When monoclinic lead pyrotantalate (space group C2/m) is calculated with SG4, the directionally averaged hole effective mass (harmonic mean) is 0.764 m0.

When rhombohedral Ga4Al3SbAs6 (space group R3m) is calculated with PBEsol, the calculated energy gap is 0.00 eV.